Simulation summary

Within SevenNet-l3i5 (machine-learned potential), orthorhombic CoNa2GeO4 (Pmn21, orthorhombic) (+2% (100) biaxial strain, out-of-plane dimension fixed) is found to have an E(ε) − E(0) of 5.242 meV atom⁻¹ and a mean in-plane stress σ_∥ (positive = tensile) of 2.908 GPa.
hexagonal TaW2N3 (P-6m2, hexagonal) was studied in SevenNet-l3i5 (machine-learned potential) (remark: without LO-TO splitting), where its highest Γ-point phonon frequency equals 633 cm-1.
Within PBE+D3(BJ), trigonal CuSb2GaS5 (P3m1, trigonal) is found to have a heat of formation of -0.36 eV/atom.
tetragonal GaIn4NAs4 (I4mm, tetragonal) was studied in DFT-PBE, where its V/N equals 21.5 Å³/atom.
Within PBE+D4, post-perovskite gallium(III) oxide (remark: doubtful: it includes the strain energy of another functional's geometry) is found to have a relative energy E_rel (reference: C2/m structure) of 247.8 meV atom⁻¹.
A sheet of HfSSe (uniaxial Δa/a_0 = +0.8%, with a the shortest lattice vector) was studied in DFT-PBE, where its conduction band minimum below the vacuum level equals 5.02 eV.
Within GW (G0W0@PBEsol), MgZn2Te3 (P3m1) is found to have a calculated E_g (direct) of 2.253 eV.
Within AM05, tetragonal KLiBr2 (P4/mmm, tetragonal) (in the LiTlBr2 lattice) is found to have a calculated bandgap energy of 3.19 eV.
orthorhombic WTaTi (Imma, orthorhombic) was studied in DFT-PBE (remark: doubtful: it includes the strain energy of another functional's geometry), where its heat of formation equals 0.00 eV/atom.
Within DFT-PBE, orthorhombic Sn2CuAu5 (Pmm2, orthorhombic) is found to have a V/N of 19.4 Å³/atom.
monoclinic HgCd5S6 (Cm, monoclinic) was studied in PET-OMat-S (machine-learned potential), where its V/N equals 26.3 Å³/atom.
Within DFT-PBEsol, o-hafnia (Pca21, orthorhombic) (+3% (001) biaxial strain, out-of-plane dimension fixed) is found to have a harmonic average of the effective mass of holes over crystal directions of 1.950 m0, an E(ε) − E(0) of 29.54 meV atom⁻¹ and a mean in-plane stress σ_∥ (positive = tensile) of 13.01 GPa.